DFT results

Q: What does MACE-MPA-0+D3(BJ) (machine-learned potential) give for Y₆S₃Te₂Se₄ (#1)?
A: The bulk modulus K is 28 GPa.

Task: estimate the DFT (r2SCAN) result for Ti₂TaSiGe₅ (#5).
Answer: bulk modulus K 143 GPa